- LiLa4Zn3 [I4/mmm]: r2SCAN meta-GGA average energy of a set of vacancies 0.84 eV
- AgCl6Cs2Y [Fm-3m], (110) face, against: InP: band alignment (HSE06, as a correction to r²SCAN+rVV10) (remark: about 1.4 eV less on a face of like energy) HSE06 valence band offset (hole barrier) from InP at the most stable surface 1.97 eV, minimum band offset relative to InP (HSE06) 1.97 eV